Simulation summary

| Formula | Space group | Case | Functional | Remark | Result |
|---|---|---|---|---|---|
| NbSi2 | P6222, hexagonal | Ti at an interstitial site (Ti_i) | r2SCAN | not checked against measurements | E_sol(Ti) vs. bulk Ti 3.75 eV |
| NiSi2 | Fm-3m, cubic | Ni-site Co (Co_Ni) | RPBE on r²SCAN geometries | not checked against measurements | solution energy of Co relative to bulk Co and bulk Ni -0.57 eV |
| (0001)-oriented β-Si3N4 with 6.0 NH2 and 6.0 NH surface species per nm² | - | band of the scissor of NH2 bonded to Si (3 modes per cell) at the reacting site after the step N-H* + HfBr4 → N-HfBr3* + HBr, 1.5 nm² cell | r²SCAN+rVV10 | such values missed their lab check in r2SCAN+rVV10; the product may have lower forms | intensity-weighted average harmonic wavenumber 1567 cm^-1; ω_harm (D in place of H) 1171 cm^-1 |
| second transition state in the aqueous cleavage of the Y-O bond of Y(OH)2(H2O)-OSi(OH)3 (a cluster model of a silicate of Y) by HF with H3O⁺ | - | 3 further explicit waters, etchant at 1 mol/L, its parts already together, a path on which the metal first binds the new group; at this point: Y-O breaks | B3LYP-D4/C-PCM | - | Y–O_LG distance (LG: leaving group) 3.068 angstrom; imaginary frequency magnitude 88 cm^-1 |
| bare HfO2(-111) slab of the monoclinic polymorph | - | reaction SiH2(NEt2)2 → SiH2(NEt2)* + NEt2* (dissociative adsorption), 1.31 nm² cell | rev-vdW-DF2//r²SCAN+rVV10 | r2SCAN+rVV10 missed its lab check on barriers; a higher saddle may lie on the way | forward reaction barrier from the adsorbed state 0.10 eV; apparent barrier referenced to separated reactants -1.31 eV; reverse barrier 0.04 eV; overall energy barrier (largest rise from any state to a later one) 0.10 eV |
| amorphous In-Ga-Zn oxide (In:Ga:Zn = 1:1:4) | - | O atom (bonded to 1 In, 1 Ga and 1 Zn at 1.82 to 2.07 Å), defect-free, quenched sample 5 | r²SCAN with semicore states | such values missed their lab check; a learned potential made the glass | nuclear quadrupole coupling constant C_Q of ¹⁷O 4.90 MHz |
| clean Mo(100) + 20.2 Cl/nm² | - | recoil ejection of Cl from the surface, kick along the outward normal to the Cl atom, which has 1 Cl-Mo bond to the surface and lies 2.27 Å below the highest atom, 0.79 nm² cell at 0 K, one trajectory after a recoil of 5.484 eV | r²SCAN molecular dynamics | - | rise in potential energy 9.64 fs into the simulation 0.38 eV; rise in potential energy 20.11 fs into the simulation 0.62 eV; rise in potential energy 30.98 fs into the simulation 0.92 eV; rise in potential energy 42.61 fs into the simulation 1.50 eV; rise in potential energy 53.04 fs into the simulation 1.87 eV; rise in potential energy 66.41 fs into the simulation 2.29 eV |
| amorphous In-Ga-Zn oxide (In:Ga:Zn = 2:1:2) | - | O atom (bonded to 3 In; 3.16 Å from the defect) at an O vacancy with one H 2.2 Å away (charge -1; as H on metal; the missing O was bonded to 3 In and 1 Ga; the metals nearest to the vacant site are Ga at 1.6 Å, In at 2.2 Å, In at 2.5 Å, In at 2.5 Å and Ga at 3.4 Å) | r2SCAN | not checked against measurements; a learned potential made the glass; it may ionize in a larger cell; metals trap two of the electrons, and in HSE06 such forms are almost never as stable as charge +1; without the cell's charged background, about 0.2 eV higher per unit of positive charge; with the core hole its sign may differ | O 1s BE shift (initial state only) vs. mean O BE of the defect-free film -0.32 eV; ΔEB(O 1s, initial state) with respect to the same site in the defect-free cell 0.14 eV |
| V_O near the interfaces of a HfO2/SiO2 bilayer on Si(110) | - | 1.2 Å into the amorphous SiO2 from interface 1, the upper (110) face of Si against SiO2, at a site bonded to 2 Si | TASK | one site in one model; one charge is only metastable; the defect moves or rebonds away from this site; not converged with the cell's size; the same calculation in HSE06 missed its lab check | ε(+1/0) − E_VBM, Si -1.42 eV |
| the reaction Pt(CH3)3(Cp)* → Pt(CH2)(CH3)2(Cp)* + H* on Si-terminated PtSi(011) (axes b < a < c) precovered with 2.5 H per nm² | - | 1.58 nm² cell | r²SCAN+rVV10//rev-vdW-DF2 | the same calculation in rev-vdW-DF2 missed its lab check on clean surfaces' barriers; any barrier to entering the layer is left out | ETS − E(gas-phase reactant) -0.02 eV |
| AlN | - | Al-site Ni (Ni_Al), charge 0, spin 3/2, about C3v symmetry, nucleus: N with 4 Al at 1.89 to 1.90 Å, 4.78 Å from the atom with the most spin, mean of 9 alike | HSE06 | - | ¹⁴N principal hyperfine coupling constant (smallest in magnitude) 0.24 MHz; intermediate-magnitude principal value of the ¹⁴N hyperfine tensor 0.25 MHz; ¹⁴N hyperfine A-tensor eigenvalue with the largest absolute value 0.84 MHz; core contribution to A_iso(¹⁴N) -0.14 MHz |
| ZrCp(NMe2)3 adsorbed on fluorinated anatase TiO2(101), with 5.2 terminal F and 5.2 bridging F per nm² | - | coverage 0.86 per nm², intact | r²SCAN+rVV10 | not checked against measurements; the gap nearly closes, so it's sensitive to the cell and method | adsorption energy, negative when adsorption is favourable -1.77 eV |
| Pca2₁ Hf0.5Zr0.5O2 with 6.25% Al on cation sites and 3.12% F on anion sites | - | stress-free, one quasi-random Hf15Zr15Al2O62F2 cell | HSE06 on r²SCAN+rVV10 geometries | not checked against measurements | theoretical electronic band gap (counting any defect levels) 5.75 eV |
| H interstitial near the interface of a-SiO2 and the (010) face of β-phase Ga2O3 | - | 1.6 Å into the amorphous SiO2 from interface 2, bonded to 1 O at charge +1, bonded to 1 Ga at charge -1 | TASK | one site in one model; includes a wider rearrangement of the stack; the H stays a proton, with its electrons on the stack's own atoms; its depth differs with its charge; the same calculation in HSE06 missed its lab check | U_eff = E(q+1) + E(q−1) − 2E(q) at q = 0 -1.82 eV |
| product complex of the vapor-phase ligand redistribution WBr5 + AlI3 → WBr4I + AlBrI2 | - | doublet | PBE0-D3(BJ)//ωB97X-D3(BJ) | not checked against measurements; strong spin-orbit coupling is left out | relative enthalpy ΔH at 298 K (isolated reactants taken as zero) -109.7 kJ mol⁻¹ |
| antipolar orthorhombic (Pbca) Hf0.5Zr0.5O2 doped with 6.25 cat.% Eu, charge-compensated by oxygen vacancies on 1.56% of the O sites | - | stress-free, one quasi-random Hf15Zr15Eu2O63 cell | PBEsol | not checked against measurements | pseudocubic lattice parameter, shortest axis 5.028 angstrom; intermediate-length cell edge in the pseudocubic setting 5.092 angstrom; longest pseudocubic lattice parameter 5.251 angstrom |
| amorphous SiO2 with 4.1 F per nm² | - | ligand transfer F* + Al(C2H5)3 → C2H5* + AlF(C2H5)2, which hands C2H5 to a top Si atom (originally bonded to 3 O and 1 F), 1.45 nm² cell | HSE06-D3(BJ)//r²SCAN+rVV10 | not checked against measurements; one patch of a glass that a learned potential made; the surface is metastable, as it has a lower form | adsorption energy before reaction (negative if bound) -0.77 eV; energy of the separated products relative to the separated reactants -0.82 eV; reaction energy before product desorption, relative to the separated reactants -1.20 eV; product desorption energy 0.38 eV |
| amorphous In-Ga-Zn oxide (In:Ga:Zn = 2:3:1) | - | O atom (neighbours Ga at 1.87 Å (which has 4 O), Zn at 1.89 Å (4 O), In at 2.15 Å (6 O), In at 2.20 Å (6 O); 3.97 Å from the defect) at an O vacancy (charge 0; the missing O was bonded to 1 In and 2 Ga; nearest metals In at 1.3 Å, Ga at 1.8 Å, Ga at 2.4 Å, In at 3.3 Å and Zn at 3.5 Å) | r²SCAN with a full core hole | such values missed their lab check; a learned potential made the glass | O K-edge onset energy relative to that of the same atom in the defect-free cell 0.50 eV; O K-edge NEXAFS centroid shift referenced to the same atom without the defect 0.01 eV |
| ordered Hf0.5Zr0.5O2 | Pc, monoclinic | Ga–Sc defect pair (Ga_Hf–Sc_Hf), polar orthorhombic phase, Hf and Zr in alternate (001) planes, charge -1, spin 1/2, about C1 symmetry, nucleus: Sc with 7 O at 2.05 to 2.41 Å, part of the defect, 2.41 Å from the atom with the most spin | HSE06 | this charge is never the stable one | atomic spin population (Voronoi partitioning) -0.007 electrons; l = 0 projected spin population in the atom's PAW sphere -0.001 electrons; integrated p spin density inside the atomic PAW sphere -0.001 electrons; integrated d spin density inside the atomic PAW sphere -0.006 electrons |
| ordered In0.125Al0.875N | Cm, monoclinic | In-site Re (Re_In), an ordered alloy | DD-RSH-CAM | - | nearest-neighbor Re-N distance (charge state +1) 1.91 angstrom; displacement of Re from the lattice site in charge state +1 0.23 angstrom; nearest-neighbor Re-N distance (charge state 0) 1.98 angstrom; displacement of Re from the lattice site in charge state 0 0.39 angstrom; nearest-neighbor Re-N distance (charge state -1) 2.09 angstrom; displacement of Re from the lattice site in charge state -1 0.15 angstrom |
| amorphous multicomponent oxide with In, Ga and Zn cations in a mole ratio of 5:1:3 | - | O atom (neighbours Zn at 2.11 Å (which has 5 O), In at 2.11 Å (5 O), Zn at 2.12 Å (5 O), In at 2.21 Å (6 O)), defect-free, quenched sample 5, 1 eV broadening, energy scale calibrated to ZnO's measured peak | r²SCAN with half a core hole | not checked against measurements; a learned potential made the glass | oxygen K-edge photoabsorption cross section at peak 1 of 3 0.96 Mb; peak absorption cross section at the oxygen K edge (2nd peak out of 3) 0.90 Mb; O K-edge absorption cross section at the 3rd of 3 peaks 0.44 Mb |
| amorphous Ga-Zn mixed oxide with a molar Ga-to-Zn ratio of 2:1 | - | metal with a share of the trapped electrons at an O vacancy (charge 0) | HSE06 ΔSCF on r²SCAN geometries | not checked against measurements; a learned potential made the glass; some sites include a lasting rearrangement of the glass | Ga 2p BE shift vs. the defect-free film's Ga mean (average of 52 Ga sites) -0.46 eV; Ga 2p XPS binding-energy shift from the element's average in the defect-free film (lowest of 52 sites occupied by Ga) -1.46 eV; Ga 2p core-level binding energy shift relative to the Ga average in the defect-free film (maximum over 52 sites where the atom is Ga) 0.08 eV; 1σ scatter in ΔEB(Ga 2p) over 52 sites where the atom is Ga 0.31 eV; site-averaged Ga 2p CLS in 3-fold oxygen coordination (46 sites, site BE minus mean Ga BE in the defect-free film) -0.44 eV; site-averaged Ga 2p CLS in 4-fold oxygen coordination (6 sites, site BE minus mean Ga BE in the defect-free film) -0.65 eV |
| ZrN | Fm-3m, cubic | random substitution of zirconium by tungsten, 2.9 per 100 lattice sites, or 6% of the Zr sites | PBEsol | - | typical W–W nearest-neighbor distance 4.88 angstrom; typical shortest W–Zr distance for each W atom 3.08 angstrom; typical shortest W–N distance for each W atom 2.21 angstrom; typical Zr–Zr nearest-neighbor distance 3.18 angstrom; typical shortest Zr–N distance for each Zr atom 2.25 angstrom; typical N–N nearest-neighbor distance 3.18 angstrom |
| amorphous In-Zn oxide (In:Zn = 2:1) | - | O atom (neighbours In at 2.09 Å (which has 5 O), In at 2.12 Å (5 O), In at 2.13 Å (6 O)), defect-free, quenched sample 1, 1 eV broadening, energy scale calibrated to ZnO's measured peak | r²SCAN with a full core hole | not checked against measurements; a learned potential made the glass | oxygen K-edge photoabsorption cross section at peak 1 of 2 1.17 Mb; peak absorption cross section at the oxygen K edge (2nd peak out of 2) 0.68 Mb |